## monoclinic Mg2CdZnSe4 (Cm), (010)-oriented surface, d_slab = 6.3 Å
MACE-MPA-0 (machine-learned potential) results
surface energy γ: 0.35 J m-2

## cubic cesium silver iron chloride, (110)-oriented surface, d_slab = 14.3 Å
DFT (PBEsol) results
remark: not the ground state
workfunction: 5.64 eV

## TiNbGe (P-62m), (10-10) surface, 5.9 Å film
r2SCAN meta-GGA results
surface energy γ: 2.45 J m-2

## tetragonal La2RhBi4 (P-4m2), Si-for-Bi substitution (site 2 of 3), 1 in every 16 substituted
HSE06 hybrid DFT results
substitutional energy: 1.49 eV